Calculated properties

crystal, space group, case, functional, remark, result
YScO3, Imma, -, SCAN+rVV10, -, energy relative to the Pnma structure 70.93 meV/atom
Li2MgZnH6, "R3, No. 146", at p = 6 GPa, evGW0@r2SCAN, -, calculated band gap 5.0 eV
K2HgCl4, "C2/m, No. 12", -, DFT-PBEsol, -, mean electron mass 0.45 m_e
Mg2HfZrRh4, "P4/mmm, No. 123", -, DFT (LDA), -, density of states within about 0.2 eV of the Fermi level 0.267 states/eV per atom
PtPdSe4, C2/m, "+1.5% biaxial strain in the (100) plane, other dimensions held", r2SCAN+D3(BJ), without LO-TO splitting, top optical phonon 228 cm-1
Cd5S3SeTe, Imm2, -, PET-MAD-S 1.6 (machine-learned potential), -, shear modulus (Hill average) 15.89 GPa; Young's modulus (Hill average) 43.28 GPa; Poisson's ratio (Hill average) 0.362; longitudinal speed of sound in a polycrystal 3.775 km/s; transverse speed of sound in a polycrystal 1.754 km/s; elastic Debye temperature 194.1 K
MgAl2Se4, Fd-3m, -, MACE-MPA-0 (machine-learned potential), -, lowest optical phonon at the zone centre (negative if imaginary) 80.50 cm⁻¹
Al4BSb5, "R3m, No. 160", -, DFT-HSE06, -, energy of formation 0.0 eV/atom
Ba2PbS3, "P-3m1, No. 164", -, DFT-r2SCAN, -, volume 31 Å³/atom
Nb2Ti3Mn, "R-3m, No. 166", -, HSEsol, -, elastic constant C44 74.88 GPa; Poisson's ratio (Hill average) 0.295; longitudinal speed of sound in a polycrystal 6.468 km/s; transverse speed of sound in a polycrystal 3.485 km/s; elastic Debye temperature 463.1 K
SrTiSi2O7, "Cmcm, No. 63", -, HISS, -, calculated smallest direct gap 6.943 eV
Li3VS3Se, "R3m, No. 160", -, vdW-DF3-opt1, -, energy of formation -1.1 eV/atom